| Crystal | Space group | Case | Functional | VBM depth below vacuum [eV] |
|---|---|---|---|---|
| CsTl2F3 | P21/m | (100) surface | r²SCAN+rVV10 | 5.59 |